Q: What does hybrid DFT (HSE06) give for a substitutional Cu atom in α-Ge (remark: an unsure finite-size correction; spin-orbit coupling matters here, and is left out; may be too deep; less sure for a partly filled d or f shell; this method missed its lab check)?
A: The acceptor ionization energy (-1/0) is 0.09 eV and the E$_c$ − ε(-1/0) is 0.67 eV.
As measured, Ge (Fd-3m) has a defect level above the valence band of 0.33 eV (for Cu, acceptor, deep level) and a defect level below the conduction band of 0.26 eV (for Cu, acceptor).

Q: What does HISS give for interstitial H near the interface of nitrided SiO2 on Si0.75Ge0.25(110) strained to Si (5.1 Å from interface 2 in a-SiO$_2$, bonded to 1 O for q = +1 and to 1 Si for q = -1) (remark: one site in one model; its depth differs with its charge; the same calculation in HSE06 missed its lab check)?
A: The effective electron correlation energy, U_eff, of the defect in charge state 0 is -1.78 eV.

Task: estimate the DFT (r2SCAN) result for an O atom (bonded to 3 In and 1 Ga; 3.64 Å from the defect) at interstitial H (charge -1; as H on metal; nearest metals Ga at 1.7 Å, In at 2.0 Å, Ga at 2.6 Å, In at 3.6 Å and Ga at 3.7 Å) in amorphous In-Ga oxide (In:Ga = 3:1) (remark: not checked against measurements; a learned potential made the glass; usually not the lowest form at this charge; without the cell's charged background, about 0.2 eV higher per unit of positive charge; with the core hole its sign may differ).
Answer: initial-state chemical shift of the O 1s binding energy from its mean in the defect-free film 0.28 eV and initial-state O 1s core-level binding energy shift relative to the same atom in the defect-free structure -0.27 eV

Q: What does ωB97X-D3(BJ) give for the product complex of the gas-phase ligand exchange Ni(Me-amd)2 + AlH3 → NiH(Me-amd) + AlH2(Me-amd) (singlet; Me-amd: N,N'-dimethylacetamidinate) (remark: spin-contaminated)?
A: The r(Al–N) for the bond made in the reaction is 1.91 Å and the bond order (Mayer) of the Al–N bond formed on going from reactants to products is 0.76.